Computed values

r²SCAN on r²SCAN+rVV10 geometries gives a surface Si atom (bonded to 4 O, and to N of the adsorbate; 1.5 Å below the adsorbate-free surface's top heavy atom) beside intact adsorbed imidazole on dried amorphous SiO2, with strained, exposed Si and 1.4 free OH per nm² (coverage 0.69 per nm²) (remark: one small patch, and a learned potential made the glass; the surface is metastable, as it has a lower form) a Bader charge on Si in the ground state of 3.22 e and a final-state Bader charge of Si, including the core-hole charge of 3.32 e. r²SCAN+rVV10 gives polar orthorhombic (Pca21) HfO2 ((011) film at 0% biaxial strain, single domain, axis 1 the long one and 3 along the polarization as counted from fluorite) (remark: not checked against measurements) a piezoelectric stress constant e33 of -1.40 C/m², a piezoelectric stress constant e31 of -1.56 C/m², a piezoelectric stress constant e32 of -1.44 C/m², a piezoelectric stress constant e15 of -0.23 C/m² and a piezoelectric stress constant e24 of 0.64 C/m². r²SCAN+rVV10 predicts that one CO molecule in phosphosilicate glass with one P to eight Si (modelled as Si32P4O74) (at one cell's lowest site, centred 2.76 Å from the nearest atom of the undisturbed glass, closest contact C to O 2.68 Å) (remark: not checked against measurements; the glass is a bond-switching model) has an E(host + dissolved gas) − E(host) − E(free gas) of -0.29 eV and a solution-energy zero-point correction ΔE_ZPE of 0.04 eV. optB88-vdW//rev-vdW-DF2 gives the reaction SiF* → F* + Si* on Si-terminated tetragonal MoSi2(112) (remark: the same calculation in rev-vdW-DF2 missed its lab check; the surface itself rearranges) an activation energy (Ea) relative to the adsorbed reactant state of 0.63 eV. PBE0-D3(BJ) gives the gas-phase reaction MoCp2H2 + NH3 → MoCp2H(NH2) + H2 a magnitude of the imaginary frequency at the transition state of 717 cm^-1, a transition-state N-H bond length (bond being broken) of 1.584 angstrom, a transition-state Mo-H bond length (bond being broken) of 1.825 angstrom, an internuclear distance of the partially formed H-H bond in the activated complex of 0.903 angstrom and a transition-state Mo-N bond length (bond being formed) of 2.078 angstrom. optB88-vdW//rev-vdW-DF2 gives the reaction MoH((CH3)3CN)2Cl* → Mo((CH3)3CN)2Cl* + H* on Mo(110) (remark: this method puts whole depositions too far uphill; a ligand is bound by another atom than usual) a reaction energy relative to isolated adsorbed species, without coadsorbate interactions of 0.33 eV. DFT-PBEsol gives Zr substituting for Zn in indium gallium zinc oxide (ZnInGaO4) in R3m (ordered model, charge +2) (remark: its small supercell probably lowers the symmetry) a radial distance R of the 3 nearest O atoms from Zr of 1.99 angstrom, a Zr–O bond-stretching stiffness for each of the 3 O atoms closest to Zr of 13.9 eV/Å², a Zr–O distance (4th nearest O atom) of 1.99 angstrom, a k_stretch(Zr–O) for the 4th nearest O of 12.6 eV/Å², a Zr–O distance (5th nearest O atom) of 2.33 angstrom and a k_stretch(Zr–O) for the 5th nearest O of 1.3 eV/Å². DFT (LDA) gives polar orthorhombic (Pca2_1) HfO2, Gd on 3.12% of cation sites, Sc on 3.12% of cation sites, compensating O vacancies on 1.56% of O sites (stress-free, one quasi-random Hf30GdScO63 cell, single domain, axis 1 the long one and 3 along the polarization as counted from fluorite) (remark: not checked against measurements) a stiffness tensor element c44 of 89 GPa, a stiffness tensor element c55 of 92 GPa and a stiffness tensor element c66 of 129 GPa. rev-vdW-DF2 gives a parallel bilayer of WSe2 sliding from AbA BcB to AbA CaC stacking (under a vertical pressure of 0.5 GPa, sites lettered from the bottom, anions in capitals) (remark: not checked against measurements; sensitive to the choice of valence shells) a shear-type domain boundary energy (Frenkel-Kontorova) of 1.042 eV/nm, a line energy of a tensile domain wall in the Frenkel-Kontorova model of 1.628 eV/nm and a width of a tensile domain wall in the Frenkel–Kontorova model of 5.81 nm. hybrid DFT (HSE06) gives a P interstitial defect in aluminum nitride (AlN) (with the pure elements as reservoirs) (remark: a lower state may be missing; not checked against measurements) a defect formation energy at mid-gap of 7.74 eV, a most stable charge state with the Fermi level at midgap of 0.00 e, a formation energy E_f of the defect with charge +3 for a Fermi level at the top of the valence band of 1.05 eV, a formation energy E_f of the defect with charge +1 for a Fermi level at the top of the valence band of 5.15 eV, a formation energy E_f of the defect with charge 0 for a Fermi level at the top of the valence band of 7.74 eV and a formation energy E_f of the defect with charge -1 for a Fermi level at the top of the valence band of 11.12 eV. DFT (r2SCAN) gives layered hexagonal (held flat) AlN with Lu on 33.3% of the cation sites (stress-free, one quasi-random Al32Lu16N48 cell) (remark: not checked against measurements) an energy relative to the wurtzite phase of 177.6 meV per formula unit. LC-ωPBE-D3(BJ)/SMD//B3LYP-D4 gives the aqueous cleavage of the Si-O bond of Si(OSi(OH)3)(OH)2-OSi(OH)3 (a cluster model of SiO2) by F⁻ (3 further explicit waters, etchant at 1 mol/L, associative path) (remark: this method missed its lab check; the change with temperature is unreliable) a log10 of the Eyring rate constant per bond (s⁻¹) at 80 °C and 1 M etchant of 2.6. harmonic transition-state theory on optB88-vdW//rev-vdW-DF2 predicts that the reaction Ru(C6H6)(chd)* → Ru(cyclo[CCHCHCHCHCH])(chd)* + H* on Ru(0001) precovered with 10.1 H per nm² (1.59 nm² cell, chd: 1,3-cyclohexadiene) (remark: the same calculation in rev-vdW-DF2 missed its lab check on clean surfaces' barriers; the search may have missed a lower arrangement of the layer; may be too fast, as any rise to the separated fragments isn't counted) has a log10 k_fwd (s⁻¹) at 200 °C of 6.7, a log10 k_fwd (s⁻¹) at 300 °C of 7.8 and a log10 k_fwd (s⁻¹) at 400 °C of 8.6. ωB97M-V//r²SCAN+rVV10 predicts that the reaction Si-H* + Hf(MeCp)2Me2 → Si-Me* + HfH(MeCp)2Me (Hf(MeCp)2Me2 = dimethylbis(methylcyclopentadienyl)hafnium) on H/Si(100)-(2×1) at one H per dimer atom (1.18 nm² cell) (remark: r2SCAN+rVV10 missed its lab check on barriers; crowded by its periodic images) has an activation energy from the adsorbed state of 1.24 eV. PBEsol ΔSCF on r²SCAN+rVV10 geometries predicts that a surface Al atom (bonded to 6 Ni and 4 Al, and to Cl of the adsorbate; level with the adsorbate-free surface's top heavy atom; one of 4 alike) beside reacted Cl2 (split into 2 × Cl (on Al and Ni)) on clean NiAl(110) surface (coverage 1.08 per nm²) (remark: its lab check passed, but had no case like this; its calibration, in a metal, may not carry over; other products may be lower) has an Al 2p3/2 BE (vs. EF, one-point calibration to experiment) of 72.65 eV. HSE06 on r²SCAN geometries gives an O atom (bonded to 1 In and 2 Ga; 2.73 Å from the defect) at an O vacancy (charge +2; the missing O was bonded to 3 In and 1 Ga; nearest metals Ga at 2.0 Å, In at 2.3 Å, In at 2.5 Å, In at 2.7 Å and In at 3.3 Å) in non-crystalline In-Ga oxide of metal composition In:Ga = 1:1 (remark: such values missed their lab check; a learned potential made the glass) a NQCC C_Q for ¹⁷O of 4.19 MHz. rev-vdW-DF2//r²SCAN+rVV10 gives the reaction MoCl5 → MoCl4* + Cl* at a full inhibitor layer of butyltrihydroxysilane (bound by Si(nBu)(OH)3 → SiC4H11O3* + ½ H2; 5.6 per nm²) on clean TiN(100) surface (1.78 nm² cell) (remark: not checked against measurements; a surface atom is drawn up, over an unknown barrier; from a constrained structure, not a true saddle) a TS energy relative to separated reactants of 4.87 eV and a ΔETS = ETS(with inhibitor) − ETS(without inhibitor), best site on each surface of 9.70 eV. HSE06-D3(BJ)//r²SCAN+rVV10 predicts that the reaction O-[C4H12NSi]* + Hf(NMe2)4 → O-Hf(NMe2)3* + [C4H12NSi]NMe2 (Hf(NMe2)4 = tetrakis(dimethylamido)hafnium) at a full inhibitor layer of bis(dimethylamino)dimethylsilane (bound by SiMe2(NMe2)2 + H* → SiC4H12N* + C2H7N; 1.4 per nm²) on Cu2O(100) with 5.6 bridging OH/nm² (model of native copper oxide) (1.43 nm² cell) (remark: not checked against measurements; a higher saddle may lie on the way; an unconfirmed saddle; other bonds change too) has a TS energy relative to separated reactants of 0.89 eV and an activation energy from the adsorbed state of 1.90 eV. r²SCAN+rVV10 predicts that the reaction Ru(tmm)(CO)3 → RuC7H6O3(NH2)* (in which the surface's Si-N bond parts, with what it took from the surface in brackets; Ru(tmm)(CO)3 = tricarbonyl(trimethylenemethane)ruthenium) on amorphous Si3N4 with 4.3 NH2 and 4.3 NH per nm² (1.16 nm² cell) (remark: one patch of a glass that a learned potential made; the slab has a lower form) has a Bader charge on the reacting Si atom in the transition state of 3.19 e, a Bader charge on the reacting N atom in the transition state of -1.26 e, a Bader charge on the reacting C atom in the transition state of 0.99 e and a Bader charge on the reacting O atom in the transition state of -1.28 e. PBE0-D3(BJ) gives gaseous [ZnCl(OEt)]2 a dipole moment μ of 0.03 D, an ε_HOMO of -8.18 eV, a calculated frontier orbital energy gap of 6.95 eV, a zero-point vibrational energy of 378.7 kJ/mol, a standard-state entropy at 298 K of 536 J/(mol K) and a strongest IR band position (harmonic) of 1106 cm^-1. HSE06-D3(BJ)//r²SCAN+rVV10 predicts that the reaction O-H* + GeCl4 → O-GeCl3* + HCl on amorphous Al2O3 surface bearing 7.2 OH groups per nm² (1.11 nm² cell) (remark: r2SCAN+rVV10 missed its lab check on barriers; one patch of a glass that a learned potential made; the slab has a lower form) has a TS energy relative to separated reactants of -0.69 eV. r²SCAN-D4//ωB97X-D3(BJ) gives gaseous VCl3(NHMe) (name: trichloro(methylamido)vanadium) (remark: not checked against measurements; the double hybrid and the other functionals disagree; the ion is at best metastable) an IP_ad of 8.13 eV. r²SCAN-D4//ωB97X-D3(BJ) gives the gas-phase ion-pair formation e⁻ + Mn(MeCp) → Mn⁺ + MeCp⁻ + e⁻ (remark: not checked against measurements) a 0 K thermochemical threshold energy of 8.20 eV. DFT (r2SCAN) predicts that an In atom (bonded to 6 O; to 5 O without the defect; 3.80 Å from the defect) at interstitial H (charge -1; as H on metal; nearest metals In at 1.7 Å, In at 2.1 Å, Zn at 2.5 Å, In at 3.2 Å and In at 3.4 Å) in amorphous In-Ga-Zn oxide (In:Ga:Zn = 2:1:1) (remark: such values missed their lab check, which had only other elements; a learned potential made the glass; usually not the lowest form at this charge; includes a lasting rearrangement of the glass; the sign means little, as η is near 1) has a ¹¹⁵In C_Q of 190 MHz and an EFG tensor asymmetry of 0.92. hybrid DFT (HSE06) gives interstitial H near the interface of amorphous Al2O3 on amorphous InGa3Zn2O8 (4.0 Å into the amorphous InGa3Zn2O8 from interface 1, bonded to 1 O at charge +1, bonded to 1 Ga + 1 Zn at charge -1) (remark: one site in one model; this method missed its lab check) an isotropic hyperfine coupling constant A_iso of the 17O nucleus with the most spin density, charge state 0 of -52.2 MHz. a collision-limit estimate on r²SCAN-D4//PBE0-D3(BJ) predicts that the gas-phase reaction MgCp(SiH3) → MgCp + SiH3 (remark: not checked against measurements) has a log10 of an upper bound on the high-pressure rate constant in s⁻¹ at 200 °C of -8.1, a log10 of an upper bound on the high-pressure rate constant in s⁻¹ at 300 °C of -3.5 and a log10 of an upper bound on the high-pressure rate constant in s⁻¹ at 400 °C of -0.3. CCSD(T)//ωB97X-D3(BJ) predicts that the gas-phase dissociative electron attachment e⁻ + GeMeI3 → GeI3⁻ + CH3 (remark: not checked against measurements) has a 0 K thermochemical threshold energy of -0.76 eV. RPBE on r²SCAN geometries gives Co diffusing interstitially in molybdenum monocarbide (MoC) in P-6m2 (remark: not checked against measurements) an Em in the (001) plane of 1.94 eV, an upper bound on the 3D migration barrier of 4.03 eV and a dissolution energy of Co at the rate-limiting saddle point (reference: bulk cobalt) of 7.07 eV. ωB97M-V//ωB97X-D3(BJ) predicts that gaseous PH2(vinyl) (name: vinylphosphine) has a P(3p) character of the hole left by vertical ionisation of 70 %, a P(3s) character of the hole left by vertical ionisation of 14 %, a H(1s) character of the hole left by vertical ionisation of 9 %, a C(2p) character of the hole left by vertical ionisation of 5 % and an rms radius of the hole orbital for vertical ionization of 1.5 angstrom. DFT (r2SCAN) gives m-HfO2 (space group P21/c) with substitutional Gd at 6.25% and Ti at 3.12% of cation sites plus charge-compensating vacancies at 1.56% of O sites (stress-free, one quasi-random Hf29Gd2TiO63 cell) (remark: not checked against measurements) an orientationally averaged ε∞ of 4.54. ωB97M-V//ωB97X-D3(BJ) gives [Ni(OH)]⁺ → [OH]⁺ + Ni (gas phase) (remark: not checked against measurements; the double hybrid and the other functionals disagree) a ΔE of dissociation at 0 K of 8.06 eV. ωB97X-D3(BJ) predicts that gaseous NS (name: nitrogen monosulfide) has a N partial atomic charge (Hirshfeld) of -0.18 e, a S partial atomic charge (Hirshfeld) of 0.18 e, a Hirshfeld spin population on the N atom of 0.56 and a Hirshfeld spin population on the S atom of 0.44.